First-principles data

According to r2SCAN+rVV10, BaAgTlC3S2 (space group No. 164) has a net magnetic moment μ of 0.00 μB per atom. At the r²SCAN level, Sc2Zr3Ge3B (space group P63/mcm) (remark: the magnetic order is undecided) shows a net magnetic moment μ of 0.00 μB per atom. According to r²SCAN, NaCaCrH6 (space group No. 216) has a net magnetic moment μ of 0.00 μB per atom. At the r²SCAN level, TlSc(SO4)2 (space group No. 164) shows a net magnetic moment μ of 0.00 μB per atom. At the r²SCAN level, LaYO3 (space group P3m1) shows a net magnetic moment μ of 0.00 μB per atom. At the r²SCAN level, Zr3Os3AlSi2 (space group No. 189) shows a net magnetic moment μ of 0.00 μB per atom. According to r²SCAN, LiSmO2 (space group P4/mmm) (remark: 4f moments left out) has a net magnetic moment μ of 0.00 μB per atom. At the HSEsol level, Cs2GeI2Br4 (space group Cmmm) shows a net magnetic moment μ of 0.00 μB per atom. According to vdW-DF-cx, CuI (space group No. 8) has a net magnetic moment μ of 0.00 μB per atom. According to r²SCAN, Lu4AsP3 (space group No. 166) has a net magnetic moment μ of 0.00 μB per atom. At the r²SCAN level, Yb3As2 (space group No. 148) shows a net magnetic moment μ of 0.01 μB per atom. According to r²SCAN, La2O3 (space group R-3c) has a net magnetic moment μ of 0.00 μB per atom. At the r²SCAN level, LaRh2As2 (space group I4/mmm) shows a net magnetic moment μ of 0.00 μB per atom. According to rev-vdW-DF2, (Br2)(NH3)2 (space group No. 166) has a net magnetic moment μ of 0.00 μB per atom. According to r2SCAN+rVV10, AgFeS2 (space group No. 115) has a net magnetic moment μ of 0.00 μB per atom. At the r2SCAN+rVV10 level, Cs2LiPdCl6 (space group No. 123) shows a net magnetic moment μ of 0.00 μB per atom. According to r2SCAN+rVV10, BeMn2N3 (space group No. 119) has a net magnetic moment μ of 0.00 μB per atom. According to r2SCAN+U, Fe2MoO4 (space group No. 74) has a net magnetic moment μ of 0.14 μB per atom. When Fe2MoO4 (inverse spinel, Fd-3m) is measured, the saturation moment per atom is 0.0257 μB (0 K). According to r2SCAN+rVV10, BiPtBr (space group No. 198) has a net magnetic moment μ of 0.00 μB per atom. At the r²SCAN level, MnFeSe2 (space group No. 49) shows a net magnetic moment μ of 0.00 μB per atom. According to r²SCAN, NiFe5O8 (space group No. 166) has a net magnetic moment μ of 0.43 μB per atom. At the optB86b-vdW level, Ir2Be (space group R-3m) shows a net magnetic moment μ of 0.00 μB per atom. At the r²SCAN level, SrPdSn (space group No. 62) shows a net magnetic moment μ of 0.00 μB per atom. According to r²SCAN, BaBiF6 (space group No. 67) has a net magnetic moment μ of 0.00 μB per atom.